rev-vdW-DF2 run on the reaction cyclo[C(C(C)(CH2))CCC(CH2)CHCH]* → cyclo[C(CH2)CCCCHCH]* + CH2CC* on Ru(10-15) finished: C–C separation in the transition state of the bond undergoing scission = 2.12 angstrom, modulus of the imaginary harmonic frequency of the transition structure on a rigid slab = 445 cm^-1, net Bader charge of the adsorbate at the transition state = -1.73 e, ΔE_ZPE‡ for the forward reaction = -0.08 eV